First-principles data

Task: estimate the transition-state theory on optB88-vdW//r2SCAN+rVV10 result for the reaction O-H* + HfCp2Me2 → O-Hf(C5H5)2Me* + CH4 (HfCp2Me2 = bis(cyclopentadienyl)dimethylhafnium) at a full inhibitor layer of (dimethylamino)trimethylsilane (bound by SiMe3(NMe2) + H* → SiC3H9* + C2H7N; 2.8 per nm²), less one molecule per cell, on amorphous SiO2 with 4.1×10¹⁴ OH/cm² (1.45 nm² slab cell, gas phase at 10 Pa) (remark: not checked against measurements; one patch of a glass that a learned potential made; the slab has a lower form; with estimated vibrations).
Answer: base-10 logarithm of the per-site net rate in s⁻¹ at 150 °C, assuming no competing reactions -3.4, base-10 logarithm of the per-site net rate in s⁻¹ at 250 °C, assuming no competing reactions -3.2 and base-10 logarithm of the per-site net rate in s⁻¹ at 350 °C, assuming no competing reactions -3.1

Task: estimate the transition-state theory on r2SCAN+rVV10 result for the reaction Hacac → acac* + H* (by O-H scission, opening one of the surface's Si-N bonds; Hacac = acetylacetone (enol)) on β-Si3N4(0001) surface terminated with 6.0 OH nm⁻² and 6.0 NH nm⁻² (1.50 nm² slab cell, gas phase at 10 Pa) (remark: this method missed its lab check on sticking probabilities; the product can fall back, so it assumes a further step that takes 1 s; the slab has a lower form; with estimated vibrations).
Answer: base-10 logarithm of the per-site net rate in s⁻¹ at 150 °C, assuming no competing reactions -23.3, base-10 logarithm of the per-site net rate in s⁻¹ at 250 °C, assuming no competing reactions -21.6, base-10 logarithm of the per-site net rate in s⁻¹ at 350 °C, assuming no competing reactions -20.5 and base-10 logarithm of the per-site net rate in s⁻¹ at 450 °C, assuming no competing reactions -19.6

Q: What does transition-state theory on rev-vdW-DF2//r2SCAN+rVV10 give for the reaction HfCl4 → HfCl3* + Cl* at a full inhibitor layer of pyridine (bound by pyridine → C5H4N* + ½ H2; 4.7 per nm²), less one molecule per cell, on bare W(110) (1.48 nm² cell, gas at 10 Pa) (remark: not checked against measurements; a higher saddle may lie on the way; the inhibitors move aside, over an unknown barrier; the product can fall back, so it assumes a further step that takes 1 s; with estimated vibrations)?
A: The base-10 logarithm of the per-site net rate in s⁻¹ at 150 °C, assuming no competing reactions is -16.9, the base-10 logarithm of the per-site net rate in s⁻¹ at 250 °C, assuming no competing reactions is -13.6 and the base-10 logarithm of the per-site net rate in s⁻¹ at 350 °C, assuming no competing reactions is -11.3.

Task: estimate the transition-state theory on rev-vdW-DF2//r2SCAN+rVV10 result for the reaction O-H* + MoO2Cl2 → O-MoO2Cl* + HCl at a full inhibitor layer of methanesulfonic acid (bound by MeSO3H + OH* → CH3SO3* + H2O; 3.6 per nm²) on amorphous Al2O3 with 7.2×10¹⁴ OH/cm² (1.11 nm² slab cell, gas phase at 10 Pa) (remark: not checked against measurements; one patch of a glass that a learned potential made; the slab has a lower form; with estimated vibrations).
Answer: base-10 logarithm of the per-site net rate in s⁻¹ at 250 °C, assuming no competing reactions -12.7, base-10 logarithm of the per-site net rate in s⁻¹ at 400 °C, assuming no competing reactions -10.0 and base-10 logarithm of the per-site net rate in s⁻¹ at 550 °C, assuming no competing reactions -8.1

Task: estimate the transition-state theory on r2SCAN+rVV10 result for the reaction Ru(tmm)(CO)3 → C7H5O3Ru* + H* (by C-H scission; Ru(tmm)(CO)3 = tricarbonyl(trimethylenemethane)ruthenium) at a full inhibitor layer of trimethylamine (bound by NMe3 → C3H8N* + ½ H2; 3.2 per nm²), less one molecule per cell, on clean Ru(0001) surface (1.57 nm² slab cell, gas phase at 10 Pa) (remark: not checked against measurements; from a constrained structure, not a true saddle; other bonds change too; the rate leaves out the wait in a deeper state, so may be far too fast; the top may be a constrained point on the way into the layer; with estimated vibrations).
Answer: base-10 logarithm of the per-site net rate in s⁻¹ at 150 °C, assuming no competing reactions 3.9, base-10 logarithm of the per-site net rate in s⁻¹ at 250 °C, assuming no competing reactions 3.1 and base-10 logarithm of the per-site net rate in s⁻¹ at 350 °C, assuming no competing reactions 2.6